First-principles data

Within r2SCAN, Mn3Al3Si2Ge in No. 42 (remark: doubtful) is found to have an electron band mass of 1.04 m0.
Within r2SCAN, Sn2NiF6 in No. 147 is found to have a cell volume per atom of 14.6 A^3/atom.
Within MACE-MPA-0 (machine-learned potential), Sc3AuO6 in No. 2 is found to have a cell volume per atom of 11.9 A^3/atom.
YbFeGe(010) surface in No. 12 (8.2 Å film) was studied in PBEsol (remark: doubtful), where its mean density of states in a window of roughly ±0.2 eV centred on E_F equals 1.802 states/eV per atom.
A (100) slab of BaIn3Bi (about 7 Å thick) was studied in PBEsol, where its work function φ equals 3.61 eV.
Within PBEsol, V5Al2 in No. 12 is found to have a frequency of the lowest Γ-point optical mode (negative values denote imaginary frequencies) of 149.9 cm⁻¹.
Within r2SCAN, Mg4IrPdIn2(11-20) surface in No. 187 (6.9 Å film) is found to have an average nearest-neighbor distance of 2.680 angstrom, a z_max − z_min of the slab's atomic positions of 5.091 angstrom and a smallest interatomic separation of 2.584 angstrom.
Neutral Te_Se (site 3 of 3) in ordered Mg0.4Zn0.6Se0.6Te0.4 in No. 8 (30-atom cell, from the pure elements) was studied in PBEsol, where its E_f equals 0.86 eV.
InAl2BP4 in No. 8 was studied in HSE06@PBE, where its calculated largest energy gap near the Fermi level equals 1.213 eV and its calculated occupied-unoccupied gap equals 1.213 eV.
Within r2SCAN+rVV10, Mn substituting for Cu in Cu2Al2S3Se in C2 (1 in 8) (remark: doubtful: the moment doesn't fit the electron count, so bands are partly filled on this k-mesh) is found to have a calculated largest energy gap near the Fermi level of 1.749 eV and a calculated occupied-unoccupied gap of 0.000 eV.
Neutral Cu_i in LaAuS2 in No. 57 (32-atom cell) was studied in r2SCAN+D3(BJ)-ATM (remark: doubtful), where its cell spin magnetic moment equals 0.000 Bohr magnetons and its max. atomic spin moment m_s equals 0.000 Bohr magnetons.
Gd_Sr in scheelite-type strontium molybdate in No. 88 (1 in 4) was studied in PBEsol, where its lattice parameter a equals 5.329 angstrom, its lattice parameter c equals 11.65 angstrom, its doped-site bond distance d_avg, averaged over the 8 nearest neighbours equals 2.424 angstrom and its lattice volume change on a per-atom basis equals -4.002 %.
Within LDA, Si_Al (site 2 of 5) in ordered Ga0.375Al0.625P0.625As0.375 in No. 8 (20% Si) (remark: doubtful) is found to have a calculated largest energy gap near the Fermi level of 0.517 eV.
Within HSE06, neutral Li_i in K2PdO2 in No. 36 (30-atom cell) (remark: doubtful) is found to have a calculated largest energy gap near the Fermi level of 1.654 eV.
A freestanding sheet of AgNCO in No. 11 (2 layers) was studied in rVV10, where its calculated energy gap equals 2.77 eV.
Neutral V_O (4-fold site) in A-type promethium(III) oxide (30-atom cell, O-rich) was studied in mBEEF (remark: doubtful: it includes the strain energy of another functional's geometry), where its E_f equals 6.86 eV.
Within PBEsol, Hf_Pd in merenskyite (palladium ditelluride) (1 in 9) is found to have a lattice parameter a of 4.007 angstrom, a lattice parameter c of 5.273 angstrom, a doped-site bond distance d_avg, averaged over the 6 nearest neighbours of 2.803 angstrom and a lattice volume change on a per-atom basis of 2.759 %.
ordered Lu2Zr1.5Ti0.5O7 in No. 166 was studied in PBEsol, where its median of the optical transition energies equals 8.000 eV.
Within HSE06, WNi2(10-10) surface in No. 191 (3.5 Å film) (remark: doubtful) is found to have a work function φ of 4.54 eV.
Within r2SCAN, LaScRu2O6 in R3 is found to have a cell volume per atom of 12.2 A^3/atom.
Within HSE06, Mo2AsS2 in No. 11 is found to have a mean density of states in a window of roughly ±0.2 eV centred on E_F of 0.230 states/eV per atom.
HfV2P(100) surface in No. 63 (5.0 Å film) was studied in HSE06, where its work function φ equals 3.48 eV.
Within LDA, MgZrN2(110) surface in No. 141 (14.1 Å film) is found to have a VBM depth below vacuum of 4.25 eV.
A neutral O vacancy (next to 1 Nb and 2 Ni) in NiNbO4 in I41md (36-atom cell) was studied in SOGGA11, where its calculated occupied-unoccupied gap equals 0.000 eV.
Within HSE06, a (11-20) film of Ba2MgAu6Al (about 10 Å thick (on the ordered crystal's own axes), with Cu for the outermost Au) is found to have a calculated energy gap of 0.00 eV.
Cu2Bi2HfO4SeS in Cmcm was studied in r2SCAN, where its crystal density equals 9.120 g cm⁻³, its average nearest-neighbor distance equals 2.309 angstrom, its lattice parameter a equals 5.291 angstrom, its cell length b equals 23.41 angstrom, its lattice parameter c equals 5.284 angstrom and its average distance from Se to its 4 nearest neighbors equals 2.487 angstrom.
Within r2SCAN, Li5CrCl8 in No. 65 is found to have a max. atomic spin moment m_s of 2.955 Bohr magnetons.
Within r2SCAN+D4, a neutral Ac vacancy in K2AcLaS4 in P2/m (32-atom cell) is found to have a cell spin magnetic moment of 3 Bohr magnetons and a max. atomic spin moment m_s of 0.457 Bohr magnetons.
Within r2SCAN, ordered Sn0.25Si0.75(100) surface in No. 59 (8.1 Å film, hydrogen-capped) is found to have a calculated min. direct gap of 1.489 eV.
Within r2SCAN, Mo_Ti (site 2 of 3) in TiTaC2 in No. 166 (8.33% Mo) is found to have a lattice parameter a of 3.115 angstrom, a lattice parameter c of 60.81 angstrom, a doped-site bond distance d_avg, averaged over the 6 nearest neighbours of 2.189 angstrom and a lattice volume change on a per-atom basis of -0.088 %.
Neutral V_Ag (next to 9 Ag and 3 Cu) in Ag4Cu3 in No. 166 (28-atom cell) was studied in LDA, where its mean density of states in a window of roughly ±0.4 eV centred on E_F equals 0.283 states/eV per atom.
Within PBEsol, WNi3Zn2 in P4/mmm is found to have a calculated energy gap of 0.00 eV.